Computed values

Calculations on interstitial Ni in alpha-Ga2O3 [R-3c] (charge +2, 2 unpaired electrons, no free-carrier scattering, 1e20 defects/cm³, 300 K, relaxation-time approximation) with HSE06 (partly with r2SCAN force constants) + T-matrix and Boltzmann transport (remark: the same calculation in r2SCAN missed its lab check on dopants that give free carriers; the defect's scattering is probably a little low; leaves out scattering by the defect's spin or reorientation) yield a frequency up to which the spectral thermal conductivity integrates to 50% of κ_lat of 2.3 THz and a phonon mean free path (MFP) at which cumulative κ reaches 50% of the total of 53 nm.
Calculations on tin on the carbon site in zinc-blende SiC (charge state +2, 2 unpaired electrons, free-carrier scattering neglected, defect concentration 1 × 10²⁰ cm⁻³, T = 300 K, RTA) with r2SCAN + T-matrix and Boltzmann transport (remark: this method missed its lab check on dopants that give free carriers; the defect's scattering is probably a little low; leaves out scattering by the defect's spin or reorientation; may not be converged in the phonon mesh; rough, as its electronic state depends on the k-points) yield a frequency up to which the spectral thermal conductivity integrates to 50% of κ_lat of 1.9 THz and a phonon mean free path (MFP) at which cumulative κ reaches 50% of the total of 2100 nm.
Calculations on Ta on Ga's site in zinc-blende GaSb [F-43m] (neutral, 2 unpaired electrons, 1e20 defects/cm³, 300 K, relaxation-time approximation) with r2SCAN + T-matrix and Boltzmann transport (remark: this method missed its lab check; leaves out scattering by the defect's spin or reorientation) yield a frequency up to which the spectral thermal conductivity integrates to 50% of κ_lat of 1.1 THz and a phonon mean free path (MFP) at which cumulative κ reaches 50% of the total of 290 nm.
With HSE06 (partly with r2SCAN force constants) + T-matrix and Boltzmann transport, we obtain for tantalum on the aluminum site in zinc-blende AlAs (q = +2, defect density 1×10²⁰ cm⁻³, RTA at 300 K, without phonon-carrier scattering) (remark: the same calculation in r2SCAN missed its lab check on dopants that give free carriers; the defect's scattering is probably a little low; from a small supercell, whose images affect the defect strongly) a frequency up to which the spectral thermal conductivity integrates to 50% of κ_lat of 1.6 THz and a phonon mean free path (MFP) at which cumulative κ reaches 50% of the total of 77 nm.
With r2SCAN + T-matrix and Boltzmann transport, we obtain for chromium on the magnesium site in MgO [Fm-3m] (charge q = 0, 2S = 4, n_def = 1×10²⁰ cm⁻³, T = 300 K, BTE-RTA) (remark: this method missed its lab check; leaves out scattering by the defect's spin or reorientation; may not be converged in the phonon mesh) a frequency up to which the spectral thermal conductivity integrates to 50% of κ_lat of 6.9 THz and a phonon mean free path (MFP) at which cumulative κ reaches 50% of the total of 23 nm.
With r2SCAN + T-matrix and Boltzmann transport, we obtain for the aluminum interstitial in diamond cubic Si [Fd-3m] (charge state +2, 1 unpaired electron, free-carrier scattering neglected, defect concentration 1 × 10²⁰ cm⁻³, T = 300 K, RTA) (remark: this method missed its lab check on dopants that give free carriers; leaves out scattering by the defect's spin or reorientation) a frequency up to which the spectral thermal conductivity integrates to 50% of κ_lat of 1.9 THz and a phonon mean free path (MFP) at which cumulative κ reaches 50% of the total of 1200 nm.
Calculations on cobalt on the indium site in cubic In2O3 (site In (S6), q = +1, 1 unpaired electron, free-carrier scattering off, N_def = 1×10²⁰/cm³, T = 300 K, relaxation-time approximation) with PBEsol (partly with r2SCAN force constants) + T-matrix and Boltzmann transport (remark: the same calculation in r2SCAN missed its lab check on dopants that give free carriers; the defect's scattering is probably a little low; leaves out scattering by the defect's spin or reorientation; the change in the bonds probably reaches beyond the atoms calculated; sensitive to a small gap between the defect's levels) yield a frequency up to which the spectral thermal conductivity integrates to 50% of κ_lat of 1.5 THz and a phonon mean free path (MFP) at which cumulative κ reaches 50% of the total of 130 nm.
With HSE06 (partly with r2SCAN force constants) + T-matrix and Boltzmann transport, we obtain for rhenium on the gallium site in wurtzite GaN [P63mc] (charge state +2, 2 unpaired electrons, free-carrier scattering neglected, defect concentration 1 × 10²⁰ cm⁻³, T = 300 K, RTA) (remark: the same calculation in r2SCAN missed its lab check on dopants that give free carriers; the defect's scattering is probably a little low; leaves out scattering by the defect's spin or reorientation; from a small supercell, whose images affect the defect strongly) a frequency up to which the spectral thermal conductivity integrates to 50% of κ_lat of 1.7 THz and a phonon mean free path (MFP) at which cumulative κ reaches 50% of the total of 1100 nm.
With HSE06 (partly with r2SCAN force constants) + T-matrix and Boltzmann transport, we obtain for barium on the indium site in ZnInGaO4 [R3m] (ordered model, q = -1, n_def = 1×10²⁰ cm⁻³, T = 300 K, BTE-RTA without phonon-carrier scattering) (remark: the same calculation in r2SCAN missed its lab check on dopants that give free carriers; the defect's scattering is probably a little low; the real, disordered material conducts heat much less well) a frequency up to which the spectral thermal conductivity integrates to 50% of κ_lat of 1.8 THz and a phonon mean free path (MFP) at which cumulative κ reaches 50% of the total of 120 nm.
With HSE06 (partly with r2SCAN force constants) + T-matrix and Boltzmann transport, we obtain for a substitutional tellurium impurity in alpha-Ge (charge state +1, 1 unpaired electron, free-carrier scattering neglected, defect concentration 1 × 10²⁰ cm⁻³, T = 300 K, RTA) (remark: the same calculation in r2SCAN missed its lab check on dopants that give free carriers; leaves out scattering by the defect's spin or reorientation; from a small supercell, whose images affect the defect strongly) a frequency up to which the spectral thermal conductivity integrates to 50% of κ_lat of 0.98 THz and a phonon mean free path (MFP) at which cumulative κ reaches 50% of the total of 990 nm.
With r2SCAN + T-matrix and Boltzmann transport, we obtain for the phosphorus interstitial in alpha-Al2O3 (q = -1, defect density 1×10²⁰ cm⁻³, RTA at 300 K, without phonon-carrier scattering) (remark: this method missed its lab check on dopants that give free carriers; the defect's scattering is probably a little low) a frequency up to which the spectral thermal conductivity integrates to 50% of κ_lat of 3.6 THz and a phonon mean free path (MFP) at which cumulative κ reaches 50% of the total of 43 nm.
Calculations on the hydrogen interstitial in AlSb [F-43m] (q = +1, defect density 1×10²⁰ cm⁻³, RTA at 300 K, without phonon-carrier scattering) with PBEsol (partly with r2SCAN force constants) + T-matrix and Boltzmann transport (remark: the same calculation in r2SCAN missed its lab check on dopants that give free carriers; the defect's scattering is probably a little low; rough, as an atom is too loosely held to be harmonic) yield a frequency up to which the spectral thermal conductivity integrates to 50% of κ_lat of 1.1 THz and a phonon mean free path (MFP) at which cumulative κ reaches 50% of the total of 270 nm.
With r2SCAN + T-matrix and Boltzmann transport, we obtain for the tungsten interstitial in cubic BP (uncharged defects at 1E20/cm3, 300 K, relaxation-time approx.) (remark: this method missed its lab check; rough, as a distortion around the defect is nearly unstable; its structure depends on the supercell's size) a frequency up to which the spectral thermal conductivity integrates to 50% of κ_lat of 6.6 THz and a phonon mean free path (MFP) at which cumulative κ reaches 50% of the total of 25 nm.